amorphous form of InGaZnO4, In atom (bonded to 6 O; 3.03 Å from the defect) at interstitial H (charge -1; as a hydroxyl; nearest metals Ga at 2.6 Å, Zn at 2.6 Å, Zn at 2.7 Å, In at 3.0 Å and Ga at 3.2 Å)
functional: r²SCAN
remark: not checked against measurements; a learned potential made the glass; it may ionize in a larger cell; metals trap two of the electrons, and in HSE06 such forms are almost never as stable as charge +1; includes a lasting rearrangement of the glass; without the cell's charged background, about 0.2 eV higher per unit of positive charge; with the core hole its sign may differ
initial-state In 1s core-level binding energy shift relative to the In average in the defect-free film: -0.20 eV
initial-state In 1s core-level binding energy shift relative to the same atom in the defect-free structure: -0.09 eV